First-principles data

Calculations on Ga2ZnSe4 (P-42m, no. 111) with PET-OMAD-S (machine-learned potential) yield a heat of formation of -0.61 eV/atom. Calculations on TaNbMo2 (P4/mmm) with PBEsol yield a heat of formation of -0.16 eV/atom. Calculations on YIrCoSi2 (I-4m2) with LAK yield a heat of formation of -0.90 eV/atom. With optB88-vdW, we obtain for Sn3PbTe4 (Cmmm, no. 65) a heat of formation of -0.37 eV/atom. Calculations on YLaCd (Cmcm, no. 63) with rev-vdW-DF2 (remark: doubtful: it includes the strain energy of another functional's geometry) yield a heat of formation of -0.23 eV/atom. Calculations on AlNiRuTi (F-43m, no. 216) with optPBE-vdW yield a heat of formation of -0.68 eV/atom. Calculations on Al4CoSc3 (Im-3m, no. 229) with MS-B86bl yield a heat of formation of -0.24 eV/atom. Calculations on PdBaP (P63/mmc, no. 194) with PBEsol yield a heat of formation of -0.99 eV/atom. Calculations on Nb2TaZrN4 (Pmm2, no. 25) with WC (remark: doubtful: it includes the strain energy of another functional's geometry) yield a heat of formation of -1.44 eV/atom. Calculations on Al4BNP4 (R3m, no. 160) with r²SCAN yield a heat of formation of -0.55 eV/atom. Calculations on Ge6S5Te (C2/m, no. 12) with PBEsol yield a heat of formation of -0.22 eV/atom. Calculations on WIrO4 (I41md, no. 109) with SOGGA (remark: doubtful) yield a heat of formation of -1.33 eV/atom.